Simulation summary

Formula; Space group; System; Functional; Remark; Result; lab value
InAlO3; No. 221; -; r2SCAN; -; electronic density of states near the Fermi level (within about 0.2 eV) 0.184 states/eV per atom; -
NbFeZn2; P4/mmm; -; PW91; -; "electronic density of states near the Fermi level (within about 0.2 eV) 0.539 states/eV per atom; mean magnitude of the group velocity on the Fermi surface 4.211 10⁵ m/s; spin polarisation in the vicinity of the Fermi level -14.88 %; highest spin magnetic moment among all atomic sites 2.390 μ_B"; -
TaW3; Pm-3n; +1% biaxial strain in the (110) plane; r2SCAN; -; electronic density of states near the Fermi level (within about 0.2 eV) 0.666 states/eV per atom; -
CoPd; No. 166; at 4.5 GPa; PBEsol; -; magnetization M 1.1 Bohr magnetons per atom; CoPd (phase not stated) at ambient pressure: saturation moment per atom 1.16 μB
Pt2NBr; No. 115; on the lattice of Pt2NI; RPBE; doubtful; electronic density of states near the Fermi level (within about 0.2 eV) 0.420 states/eV per atom; -
WMo3Se8; P-6m2; +1% biaxial strain in the (0001) plane; GFN1-xTB (tight binding); doubtful: it relaxed to a cell whose proportions differ from the given one's by over 8%; "strain energy per atom 1.985 meV per atom; half-trace of the in-plane stress tensor (compression negative) 1.587 GPa"; -
Li3FeN2; No. 72; -2.4% uniaxial strain along [010]; PBEsol; -; "electronic density of states near the Fermi level (within about 0.4 eV) 0.390 states/eV per atom; spin polarisation in the vicinity of the Fermi level -26.20 %; highest spin magnetic moment among all atomic sites 0.468 μ_B; strain energy per atom 4.262 meV per atom; uniaxial normal stress (compression negative) -6.114 GPa"; -
YSc2InN4; No. 119; -2% uniaxial strain along [110]; LDA; -; "strain energy per atom 5.117 meV per atom; uniaxial normal stress (compression negative) -6.866 GPa"; -